Calculated properties

We ran HISS on interstitial H in amorphous In-Ga-Mg oxide (In:Ga:Mg = 1:1:1) (154-atom sample no. 5, Fermi level at the conduction band minimum, against ½H2) (remark: a learned potential made the glass; the activation energy is too high, to judge by measurements on In-Ga-Zn oxides) and found that its ΔEf(min) + ΔEm(long-range) for charge state +1 is 1.13 eV.
When interstitial H in amorphous In-Hf oxide (In:Hf = 5:1) (155-atom sample no. 5, Fermi level at the conduction band minimum, against ½H2) is calculated with DFT-r2SCAN (remark: a learned potential made the glass; the activation energy is too high, to judge by measurements on In-Ga-Zn oxides), the ΔEf(min) + ΔEm(long-range) for charge state +1 is 0.07 eV.